Relaxed structures from a DFT study of these cases:
- an O vacancy with added H near the interface of amorphous ZrO2 on amorphous Al2O3
- an O vacancy near the interface of amorphous ZrO2 on amorphous Al2O3

They can include metastable forms and reference structures, such as a clean host or a free molecule. Learned potentials proposed many of the starting structures, and made any amorphous part.

A periodic cell (Al52HO157Zr40, charge +2, net moment 1 μB), relaxed in r2SCAN:
250
Lattice="11 0 0 0 11 0 0 0 23.5601" pbc="T T T"
Al 3.291 7.097 0.077
O 0.705 4.482 0.184
Zr 0.012 6.524 0.187
Zr 4.624 2.232 0.388
Zr 1.085 9.423 0.355
O 3.729 5.372 0.546
O 7.083 7.219 0.535
O 2.298 0.107 0.554
O 9.59 3.09 0.554
Zr 8.121 1.77 0.792
Zr 8.052 8.883 1.027
Zr 4.511 9.954 1.046
O 10.113 8.261 1.066
O 1.675 7.509 1.352
O 4.377 7.715 1.427
O 8.614 10.905 1.395
O 7.44 4.962 1.587
O 0.854 1.905 1.65
O 6.334 9.778 1.743
Zr 5.365 5.747 1.878
O 4.346 1.022 1.952
O 5.015 3.623 1.979
O 10.238 5.841 2.141
Zr 0.03 3.75 2.18
O 0.781 9.786 2.387
O 6.975 1.563 2.554
Zr 2.093 0.52 2.702
O 3.372 9.795 2.75
Zr 10.685 8.011 3.078
O 8.527 8.889 3.102
O 1.589 4.189 3.239
Zr 2.994 7.844 3.218
Zr 8.323 5.332 3.373
O 3.936 6.079 3.401
O 6.646 6.677 3.39
Zr 7.523 10.758 3.433
Zr 5.239 2.321 3.527
O 9.515 3.598 3.576
O 1.325 7.017 4.002
O 9.169 0.759 4.111
O 3.376 1.45 4.07
O 6.963 3.884 4.14
O 1.019 0.761 4.41
O 9.433 6.944 4.416
O 6.075 9.562 4.401
O 4.392 3.801 4.636
Zr 2.676 4.92 4.715
Zr 7.49 7.943 4.856
Zr 8.442 2.479 5.008
O 10.936 8.936 4.967
O 6.597 1.379 5.136
O 3.528 8.365 5.356
Zr 10.475 10.839 5.468
O 8.476 9.759 5.573
O 7.566 5.964 5.652
Zr 2.441 1.409 5.839
Zr 5.867 4.721 5.823
O 1.911 3.35 5.965
Zr 10.901 7.115 6.127
Zr 4.951 9.685 6.121
O 4.194 5.869 6.241
O 10.032 1.939 6.268
O 10.197 5.115 6.307
O 1.64 5.892 6.317
O 4.249 0.591 6.404
O 7.574 3.448 6.652
O 6.564 8.409 6.661
O 1.388 10.947 6.756
O 4.924 3.309 7.069
Zr 3.087 7.304 7.114
Zr 6.034 1.647 7.422
Zr 0.663 4.15 7.431
O 1.2 8.184 7.391
Zr 8.44 5.241 7.494
O 10.063 10.402 7.489
O 9.399 7.377 7.573
Zr 7.956 9.751 7.555
O 7.964 0.847 7.729
O 6.329 5.445 7.866
O 3.855 9.006 7.935
O 5.947 10.526 7.9
Zr 9.798 1.562 8.331
O 0.916 2.272 8.393
O 9.727 3.748 8.449
Zr 0.902 9.964 8.449
O 0.613 5.764 8.721
O 2.83 4.066 8.773
Zr 4.949 4.404 8.812
O 4.346 1.489 9.063
O 6.426 2.856 9.157
O 3.745 6.466 9.286
O 8.495 5.76 9.487
O 8.549 9.205 9.463
Zr 4.414 10.303 9.474
O 2.377 10.921 9.502
O 10.743 0.24 9.71
Zr 2.443 2.062 9.799
Zr 9.63 7.379 9.829
Zr 1.955 5.54 10.106
O 0.551 8.432 10.129
O 9.004 2.062 10.167
O 5.797 8.653 10.171
Zr 9.101 4.068 10.609
O 5.963 0.104 10.665
Zr 5.716 2.095 10.924
O 1.751 3.778 10.914
O 4.969 4.242 10.895
Zr 4.541 7.377 10.986
O 10.563 5.829 11.116
O 3.429 9.108 11.091
Zr 7.426 9.666 11.138
Zr 10.219 0.973 11.509
O 3.76 1.767 11.497
O 8.526 7.755 11.54
O 7.473 4.131 11.645
O 1.28 1.482 11.761
O 2.693 6.615 11.83
Zr 1.447 8.928 11.88
O 8.264 0.338 11.997
O 10.284 3.11 12.08
O 5.986 6.525 12.217
Al 0.998 3.331 12.395
Al 5.907 4.704 12.42
O 10.911 10.112 12.355
Al 10.617 6.138 12.843
Al 2.744 1.231 12.879
O 6.377 2.114 12.904
Al 7.502 7.231 12.992
O 7.009 9.032 13.02
O 0.702 7.524 13.224
H 3.611 3.816 13.309
O 0.929 4.977 13.315
Al 8.05 1.36 13.504
O 4.356 4.408 13.529
O 8.967 5.986 13.512
O 2.072 10.444 13.458
O 2.189 2.86 13.65
Al 2.243 6.603 13.638
O 4.186 0.577 13.791
O 9.9 0.929 13.767
O 6.607 4.687 14.119
O 3.358 8.034 14.057
Al 0.28 10.736 14.115
Al 5.567 1.464 14.34
O 8.623 2.846 14.409
Al 8.293 4.552 14.393
Al 3.572 9.969 14.459
O 6.992 0.4 14.641
Al 6.852 9.6 14.696
O 6.851 7.322 14.801
Al 1.58 4.09 14.953
Al 10.223 2.169 15.107
Al 4.855 7.498 15.072
O 5.16 9.326 15.129
O 0.836 1.18 15.186
Al 5.225 4.48 15.205
O 2.279 5.767 15.246
O 10.728 9.675 15.396
O 10.833 3.876 15.472
O 5.214 2.653 15.619
O 8.158 9.204 15.83
O 3.137 10.8 16.001
O 8.427 5.184 16.07
Al 8.15 7.378 16.09
O 2.422 3.163 16.23
Al 2.189 1.324 16.277
O 9.935 7.099 16.329
O 9.557 1.24 16.453
Al 9.243 10.433 16.566
Al 10.241 5.224 16.662
O 4.212 7.242 16.74
Al 0.016 8.479 16.678
O 5.714 4.789 17.042
Al 2.4 6.315 16.987
O 1.599 7.952 17.328
Al 5.505 2.392 17.401
Al 4.156 10.454 17.427
Al 7.472 4.703 17.502
O 0.786 5.542 17.453
O 7.241 2.873 17.553
O 7.236 7.115 17.603
O 7.97 0.007 17.802
O 5.348 0.703 17.761
Al 8.493 1.674 17.758
O 10.3 9.705 17.813
Al 5.496 7.592 17.928
O 2.537 1.498 17.98
Al 2.569 3.364 18.011
O 3.163 5.173 18.148
O 5.377 9.312 18.058
O 9.697 4.427 18.193
O 2.797 10.089 18.498
O 4.372 3.135 18.647
Al 4.856 4.954 18.682
Al 6.678 10.346 18.78
Al 2.01 8.629 18.927
O 1.175 3.521 19.105
Al 0.211 5.014 19.151
O 7.588 5.127 19.217
O 9.123 2.064 19.318
O 5.267 6.587 19.326
Al 7.885 7.009 19.422
Al 10.611 10.389 19.423
Al 2.549 0.521 19.568
O 7.436 8.887 19.584
O 9.598 6.988 19.672
O 0.735 0.686 19.75
Al 8.824 3.864 19.764
O 0.59 9.003 19.889
O 1.04 6.261 20.152
O 2.987 7.91 20.174
O 6.626 0.432 20.282
Al 0.861 2.368 20.421
O 5.278 4.448 20.475
O 2.63 2.015 20.553
Al 3.896 3.205 20.621
Al 10.898 7.557 20.625
O 9.351 10.761 20.555
Al 8.203 1.278 20.692
O 10.298 4.161 20.751
O 3.672 10.639 20.796
O 7.79 3.058 21.011
Al 2.616 6.306 21.011
O 7.193 7.004 21.15
Al 5.669 6.099 21.19
O 2.898 4.528 21.346
Al 7.176 8.755 21.326
Al 3.899 8.868 21.402
Al 5.222 0.278 21.452
O 5.007 2.229 21.614
O 5.587 9.366 21.713
Al 6.343 3.471 21.829
O 4.266 6.942 21.94
O 0.381 2.379 22.15
O 0.042 8.04 22.335
Al 9.475 10.62 22.306
O 8.436 1.023 22.468
Al 10.312 3.823 22.584
O 6.356 5.081 22.587
O 8.345 9.28 22.558
O 1.909 6.337 22.685
O 9.395 5.48 22.94
Al 2.455 4.522 23.127
O 3.07 8.888 23.067
O 0.027 10.911 23.051
O 5.101 0.338 23.228
O 2.732 2.751 23.434
Al 1.251 1.498 23.478
O 6.571 2.707 23.483
Al 7.724 5.689 23.515

A periodic cell (Al52HO157Zr40, charge +2, net moment 1 μB), relaxed in r2SCAN:
250
Lattice="11 0 0 0 11 0 0 0 23.5601" pbc="T T T"
O 0.683 4.518 0.084
Zr 10.988 6.547 0.166
Zr 1.104 9.478 0.278
Zr 4.593 2.244 0.41
O 2.311 0.142 0.503
O 9.581 3.089 0.49
O 3.811 5.383 0.502
O 6.905 7.201 0.51
Zr 8.079 1.787 0.772
O 9.828 8.148 1.005
Zr 7.89 8.883 1.024
Zr 4.385 10.01 1.049
O 1.331 7.655 1.425
O 8.483 10.912 1.366
O 7.43 4.967 1.547
O 4.271 7.756 1.455
O 0.818 1.911 1.601
O 6.19 9.797 1.792
Zr 5.384 5.754 1.885
O 4.265 1.046 1.987
O 4.981 3.646 2.014
Zr 10.954 3.756 2.096
O 10.172 5.736 2.069
O 0.572 9.974 2.232
O 6.909 1.615 2.54
Zr 2.016 0.609 2.734
O 3.188 9.826 2.742
O 1.653 4.261 2.924
Zr 10.635 8.202 2.898
O 8.436 8.98 3.092
Zr 8.358 5.358 3.312
Zr 2.987 7.877 3.306
O 3.941 6.099 3.393
O 6.676 6.683 3.363
Zr 7.376 10.788 3.398
Zr 5.178 2.348 3.58
O 9.52 3.584 3.58
O 1.198 7.077 3.913
O 3.285 1.607 4.121
O 9.034 0.707 4.181
O 6.987 3.934 4.168
O 9.431 6.995 4.303
O 0.963 0.767 4.45
Zr 2.667 4.809 4.478
O 6.036 9.586 4.471
O 4.462 3.908 4.703
Zr 7.483 7.957 4.849
O 10.955 9.058 4.811
Zr 8.358 2.498 4.995
O 6.488 1.455 5.13
O 3.477 8.211 5.279
Zr 10.386 10.845 5.503
O 1.703 3.36 5.6
O 7.563 6.024 5.721
Zr 0.121 7.167 5.746
O 8.509 9.609 5.705
Zr 5.975 4.696 5.936
Zr 2.352 1.412 5.965
O 1.74 5.871 6.033
Zr 4.815 9.455 6.164
O 10.015 1.955 6.261
O 4.176 0.43 6.378
O 10.256 5.411 6.417
O 6.47 8.291 6.637
O 7.718 3.529 6.666
O 1.345 10.843 6.737
O 4.266 5.673 6.81
O 4.889 3.19 7.107
Zr 0.745 4.167 7.213
O 1.02 8.073 7.341
Zr 5.811 1.411 7.497
Zr 2.9 6.922 7.535
Zr 8.506 5.367 7.587
Zr 7.897 9.53 7.646
O 9.981 10.459 7.571
O 7.796 0.79 7.714
O 1.65 2.352 7.909
O 8.98 7.571 7.88
O 6.5 5.302 8.034
O 3.694 8.771 7.976
O 5.862 10.307 7.968
Zr 9.571 1.59 8.238
O 10.009 3.746 8.386
Zr 0.812 9.889 8.408
O 1.547 5.537 8.5
Zr 4.901 4.355 8.767
O 4.215 1.09 9.061
O 6.168 2.705 9.258
O 0.048 0.748 9.519
O 3.929 6.25 9.473
Zr 4.354 10.036 9.507
O 8.694 5.654 9.604
O 8.566 9.516 9.649
O 2.27 10.564 9.733
Zr 2.215 1.802 9.813
O 3.201 3.718 9.766
Zr 9.504 7.537 9.938
O 0.29 8.621 10.044
O 8.962 2.163 10.106
O 5.896 8.52 10.159
Zr 1.993 5.378 10.495
O 0.819 3.649 10.596
Zr 9.596 4.052 10.582
O 5.73 10.911 10.891
Zr 5.519 1.87 10.964
O 10.756 6.065 11.07
Zr 4.692 7.224 11.082
O 5.294 4.25 11.225
O 3.53 8.873 11.189
Zr 7.346 9.691 11.249
Zr 10.159 0.895 11.45
O 3.625 1.756 11.489
H 4.402 4.372 11.598
O 8.514 7.894 11.644
Zr 1.489 8.992 11.7
O 1.246 1.421 11.796
O 8.181 0.44 11.94
O 8.193 4.405 12.025
O 3.191 6.031 12.1
O 6.274 6.548 12.236
O 10.168 2.775 12.273
O 10.883 10.11 12.308
Al 0.882 3.182 12.361
Al 6.556 4.795 12.355
O 6.381 2.223 12.836
Al 2.702 1.252 12.94
Al 10.784 6.267 12.853
O 1.107 7.486 13.05
O 0.75 4.814 13.164
Al 7.614 7.374 13.157
O 6.998 9.119 13.198
O 2.094 10.454 13.382
Al 8.068 1.434 13.482
O 2.218 2.927 13.548
O 9.129 6.257 13.65
O 4.208 0.659 13.801
O 9.782 0.788 13.838
Al 2.765 6.613 13.789
O 6.653 4.645 14.094
O 3.584 8.219 14.053
Al 0.267 10.716 14.066
Al 8.43 4.595 14.246
Al 5.566 1.616 14.32
Al 3.579 10.035 14.435
O 8.62 2.861 14.454
O 4.396 5.888 14.559
O 6.97 0.556 14.653
Al 1.518 4.11 14.836
Al 6.838 9.795 14.832
O 6.799 7.303 14.901
O 0.841 1.221 15.042
Al 10.199 2.154 15.072
Al 4.934 7.566 15.135
O 1.965 5.852 15.234
Al 5.384 4.653 15.309
O 10.795 3.89 15.44
O 5.175 9.514 15.403
O 10.783 9.671 15.391
O 5.174 2.856 15.533
O 8.186 9.236 15.825
O 3.027 10.799 15.945
O 8.419 5.237 15.992
Al 8.174 7.379 16.113
Al 2.15 1.345 16.223
O 2.341 3.201 16.164
O 9.948 7.124 16.365
O 9.624 1.257 16.487
Al 9.3 10.457 16.546
Al 10.216 5.224 16.619
Al 0.035 8.487 16.681
O 4.304 7.357 16.784
O 5.819 4.924 17.048
Al 2.239 6.278 16.982
Al 4.299 10.33 17.186
Al 5.467 2.422 17.306
O 1.609 7.95 17.325
O 5.269 0.747 17.438
O 7.21 2.878 17.516
Al 7.604 4.687 17.511
O 0.683 5.551 17.539
Al 8.484 1.694 17.731
O 7.322 7.175 17.668
O 7.988 0.016 17.783
O 10.318 9.717 17.81
O 2.425 1.549 17.927
Al 2.491 3.395 17.956
Al 5.571 7.629 17.967
O 9.546 4.391 18.104
O 3.146 5.195 18.059
O 5.496 9.353 18.169
O 2.939 10.089 18.399
O 4.35 3.169 18.545
Al 4.848 4.982 18.613
Al 2.091 8.676 18.876
Al 6.843 10.264 18.854
O 1.112 3.571 19.115
Al 0.1 5.077 19.22
O 9.104 2.065 19.307
O 7.573 5.138 19.253
O 5.264 6.592 19.328
Al 2.617 0.526 19.446
Al 7.987 6.982 19.435
Al 10.639 10.389 19.42
O 9.717 6.864 19.639
O 7.631 8.87 19.647
O 0.793 0.649 19.73
Al 8.766 3.844 19.762
O 0.639 8.999 19.841
O 6.639 0.438 20.244
O 1.071 6.239 20.225
O 3 7.927 20.165
Al 0.913 2.33 20.361
O 5.277 4.428 20.409
O 2.673 2.026 20.46
Al 3.904 3.229 20.58
Al 10.965 7.572 20.611
O 9.386 10.778 20.566
Al 8.211 1.276 20.684
O 10.207 4.242 20.721
O 3.675 10.662 20.765
O 7.775 3.032 21.02
Al 2.648 6.325 21.019
Al 5.714 6.073 21.106
O 7.239 6.987 21.148
Al 7.193 8.726 21.345
Al 3.921 8.915 21.342
Al 5.223 0.301 21.432
O 2.928 4.553 21.355
O 4.993 2.228 21.591
O 5.612 9.389 21.647
Al 6.321 3.455 21.811
O 4.339 6.957 21.888
O 0.382 2.411 22.073
O 0.051 8.096 22.319
Al 9.446 10.619 22.32
O 8.391 1.013 22.463
Al 10.291 3.861 22.519
O 6.359 5.066 22.52
O 8.307 9.29 22.583
O 1.984 6.413 22.743
O 9.355 5.514 22.914
O 3.116 8.9 23.038
O 0.006 10.957 23.028
Al 2.465 4.559 23.125
O 5.075 0.345 23.227
Al 1.233 1.527 23.431
O 2.719 2.783 23.427
O 6.525 2.72 23.484
Al 7.684 5.719 23.469
Al 3.484 7.102 23.52

A periodic cell (Al52HO157Zr40, charge +1), relaxed in r2SCAN:
250
Lattice="11 0 0 0 11 0 0 0 23.5601" pbc="T T T"
Al 3.453 7.081 0.009
O 0.712 4.502 0.173
Zr 0.022 6.544 0.221
Zr 4.628 2.231 0.407
Zr 1.084 9.445 0.366
O 2.301 0.121 0.534
O 9.589 3.116 0.548
O 3.799 5.359 0.532
O 7.023 7.218 0.546
Zr 8.12 1.779 0.777
Zr 8.008 8.889 1.037
O 10.023 8.241 1.054
Zr 4.479 9.972 1.07
O 8.589 10.908 1.373
O 1.482 7.575 1.506
O 4.339 7.704 1.464
O 0.843 1.925 1.629
O 7.44 4.971 1.586
O 6.294 9.785 1.76
Zr 5.387 5.731 1.927
O 4.322 1.005 1.967
O 5.021 3.616 1.992
O 10.225 5.804 2.134
Zr 0.019 3.764 2.182
O 0.674 9.898 2.343
O 6.926 1.561 2.472
Zr 2.067 0.561 2.692
O 3.287 9.791 2.75
Zr 10.708 8.069 3.038
O 8.51 8.915 3.102
O 1.577 4.207 3.258
Zr 2.989 7.833 3.277
Zr 8.352 5.34 3.374
O 3.93 6.071 3.442
O 6.645 6.675 3.399
Zr 7.507 10.798 3.435
Zr 5.242 2.313 3.545
O 9.522 3.597 3.579
O 3.301 1.592 4.016
O 9.192 0.772 4.069
O 6.977 3.878 4.122
O 1.307 7.025 4.073
O 1.044 0.743 4.438
O 9.459 6.959 4.375
O 6.084 9.543 4.393
O 4.424 3.839 4.628
Zr 2.678 4.888 4.739
Zr 7.516 7.965 4.843
O 10.939 8.965 4.933
O 6.66 1.345 5.001
Zr 8.438 2.476 5.012
O 3.553 8.324 5.343
Zr 10.466 10.852 5.459
O 7.621 5.958 5.606
O 8.472 9.793 5.569
Zr 2.485 1.399 5.841
Zr 5.92 4.724 5.804
O 1.919 3.329 5.991
Zr 10.933 7.09 6.049
Zr 4.963 9.658 6.118
O 4.346 0.588 6.194
O 10.008 1.907 6.27
O 10.238 5.093 6.301
O 1.658 5.88 6.333
O 4.216 5.812 6.419
O 7.588 3.468 6.648
O 6.592 8.388 6.651
O 1.436 10.963 6.798
O 4.937 3.304 7.014
Zr 3.046 7.318 7.159
O 1.15 8.186 7.363
Zr 0.706 4.157 7.482
Zr 8.477 5.259 7.478
O 9.417 7.351 7.523
Zr 7.936 9.778 7.548
O 10.058 10.43 7.477
Zr 5.907 1.635 7.552
O 7.892 0.884 7.771
O 6.398 5.464 7.824
O 3.777 9.09 7.914
O 5.924 10.481 7.881
Zr 9.774 1.524 8.32
O 0.884 2.268 8.427
O 9.73 3.725 8.457
Zr 0.94 9.959 8.465
O 2.736 4.149 8.688
Zr 4.819 4.608 8.659
O 0.534 5.809 8.746
O 4.134 1.274 8.758
O 3.538 6.643 9.155
O 6.046 2.921 9.275
O 8.589 9.204 9.413
O 8.578 5.753 9.493
Zr 4.397 10.268 9.529
O 2.322 10.846 9.642
O 10.731 0.203 9.691
Zr 9.808 7.343 9.702
Zr 2.448 2.025 9.756
O 8.959 2.014 10.156
Zr 1.904 5.627 10.163
O 0.675 8.373 10.154
O 5.875 8.629 10.189
Zr 9.162 4.017 10.548
O 6.062 0.135 10.617
O 4.976 5.166 10.643
O 1.909 3.821 10.918
Zr 4.653 7.241 10.935
Zr 5.877 2.104 11.143
O 10.68 5.799 11.112
O 3.528 9.078 11.122
Zr 7.51 9.629 11.103
O 3.867 1.723 11.342
O 8.762 7.797 11.423
Zr 10.297 0.931 11.493
O 7.402 3.969 11.46
O 1.369 1.518 11.661
O 2.777 6.669 11.874
Zr 1.577 8.905 11.939
O 8.389 0.228 12.034
O 10.357 3.075 11.966
Al 5.994 4.801 12.203
O 6.242 6.587 12.206
Al 1.08 3.309 12.357
H 4.969 3.533 12.351
O 0.02 10.114 12.367
Al 7.795 7.194 12.749
Al 2.859 1.307 12.816
Al 10.741 6.105 12.849
O 6.627 1.951 13.007
O 7.278 8.876 13.11
O 0.803 7.47 13.233
O 0.907 4.854 13.314
O 8.991 5.946 13.444
O 2.124 10.633 13.454
Al 8.206 1.279 13.56
O 4.332 0.623 13.671
O 2.219 2.808 13.659
O 10.034 0.977 13.759
Al 2.501 6.653 13.759
O 6.559 4.605 13.995
O 3.175 8.339 14.133
Al 0.363 10.769 14.147
O 4.296 6.068 14.275
Al 5.697 1.429 14.426
O 8.712 2.84 14.412
Al 8.263 4.5 14.353
Al 3.61 10.13 14.412
O 7.172 0.339 14.73
Al 6.927 9.6 14.675
Al 1.587 4.108 14.919
Al 4.653 7.697 15.046
O 5.217 9.399 14.985
Al 10.295 2.171 15.174
O 6.496 7.037 15.223
O 0.86 1.165 15.315
Al 5.627 5.384 15.254
O 2.001 5.848 15.324
O 10.686 9.681 15.371
O 10.851 3.878 15.537
O 5.182 2.332 15.776
O 8.122 9.068 15.847
O 8.361 5.192 16.017
O 3.272 10.896 15.998
O 2.404 3.239 16.248
Al 8.097 7.278 16.158
Al 2.3 1.414 16.256
O 9.909 7.066 16.308
O 9.512 1.223 16.446
Al 9.176 10.406 16.546
Al 10.971 8.472 16.65
Al 10.24 5.219 16.657
O 4.15 7.258 16.721
O 5.784 4.964 17.032
Al 2.286 6.32 17.029
O 1.545 7.976 17.347
Al 5.47 2.291 17.474
Al 4.178 10.448 17.461
O 7.188 2.883 17.642
Al 7.551 4.699 17.584
O 0.683 5.59 17.593
O 7.317 7.082 17.726
O 7.908 0.005 17.771
Al 8.457 1.672 17.755
O 10.241 9.69 17.799
Al 5.526 7.536 17.857
O 5.426 9.266 17.943
O 2.555 1.539 17.982
Al 2.526 3.412 18.022
O 5.311 0.652 18.075
O 9.529 4.422 18.141
O 3.123 5.211 18.17
O 2.799 10.09 18.49
O 4.361 3.185 18.628
Al 4.838 4.976 18.654
Al 6.639 10.348 18.793
Al 1.992 8.643 18.929
O 1.097 3.55 19.115
Al 0.105 5.061 19.24
O 9.124 2.035 19.317
O 7.542 5.123 19.326
O 5.242 6.607 19.31
Al 10.595 10.392 19.397
Al 2.561 0.544 19.54
Al 7.912 7.017 19.476
O 7.447 8.912 19.597
O 0.741 0.676 19.724
O 9.635 6.921 19.704
Al 8.755 3.825 19.786
O 0.563 9.005 19.879
O 2.948 7.928 20.204
O 1.018 6.246 20.262
O 6.653 0.386 20.354
Al 0.85 2.353 20.397
O 2.617 2.039 20.531
O 5.242 4.46 20.474
Al 3.877 3.231 20.623
O 9.368 10.746 20.567
Al 8.21 1.246 20.702
O 10.213 4.194 20.75
Al 10.903 7.574 20.664
O 3.652 10.658 20.801
O 7.742 2.997 20.998
Al 2.611 6.316 21.046
Al 5.703 6.099 21.142
O 7.196 7.05 21.171
Al 7.156 8.803 21.327
O 2.879 4.543 21.377
Al 3.877 8.9 21.4
Al 5.208 0.294 21.463
O 4.979 2.234 21.611
O 5.558 9.376 21.717
Al 6.32 3.468 21.818
O 4.301 6.943 21.913
O 0.375 2.41 22.126
Al 9.482 10.612 22.321
O 0.067 8.077 22.363
O 8.472 1.034 22.471
O 6.401 5.083 22.536
Al 10.306 3.855 22.585
O 8.324 9.296 22.568
O 1.966 6.387 22.77
O 9.399 5.516 22.952
O 0.039 10.932 23.042
O 3.093 8.875 23.094
O 5.091 0.341 23.239
Al 2.469 4.533 23.155
O 2.735 2.759 23.448
Al 1.244 1.512 23.458
O 6.559 2.711 23.467
Al 7.718 5.71 23.514
